DFT results

Crystal & Symmetry & Functional & Remark & ΔH$_{mix}$ relative to PbMg$_{2}$I$_{6}$ (R3m) and PbMg$_{2}$Br$_{6}$ (R3m) [meV/atom] \\
\hline
Mg$_{2}$PbI$_{3}$Br$_{3}$ & Pm, No. 6 & WC & doubtful: it includes the strain energy of another functional's geometry & 6.698 \\